{"compound": "Hg2Zn4S5Se", "space_group": "R3m", "method": "DFT-HSE06", "formation energy [eV/atom]": -0.70}
{"compound": "Ag2 Cd1 Ge1 Te4", "space_group": "I-42m, tetragonal", "method": "DFT-HSE06", "formation energy [eV/atom]": -0.27}
{"compound": "TiMoSi2", "space_group": "Pmn21", "method": "DFT-HSE06", "remark": "doubtful: it includes the strain energy of another functional's geometry", "formation energy [eV/atom]": -0.57}
{"compound": "Ge1 Hf1 O8 Si2", "space_group": "Cmm2, orthorhombic", "method": "DFT (LDA)", "formation energy [eV/atom]": -2.88}
{"compound": "Pt1 Rb2 Te2", "space_group": "Immm, orthorhombic", "method": "DFT-PBEsol", "formation energy [eV/atom]": -0.78}
{"compound": "Eu1 Ge3 Ni1", "space_group": "I4mm, tetragonal", "method": "SevenNet-l3i5 (machine-learned potential)", "formation energy [eV/atom]": -0.55}
{"compound": "ordered AlAs0.25Sb0.75", "space_group": "P-4m2, tetragonal", "method": "TPSS", "formation energy [eV/atom]": -0.19}
{"compound": "In2 Sn2 Te5", "space_group": "Cm, monoclinic", "method": "PET-OMat-S (machine-learned potential)", "formation energy [eV/atom]": -0.25}
{"compound": "Sc3HgGa2", "space_group": "P4/mmm", "method": "DFT-r2SCAN", "formation energy [eV/atom]": -0.60}
{"compound": "Br3 F1 H1 Li5", "space_group": "Cm, monoclinic", "method": "DFT-PBEsol", "formation energy [eV/atom]": -1.57}
{"compound": "Br2 H2 O2 Pb1 Sr1", "space_group": "Cm, monoclinic", "method": "PBEsol+D3(BJ)", "formation energy [eV/atom]": -1.71}
{"compound": "Ca2 Pd3", "space_group": "Immm, orthorhombic", "method": "WC", "remark": "doubtful: it includes the strain energy of another functional's geometry", "formation energy [eV/atom]": -0.69}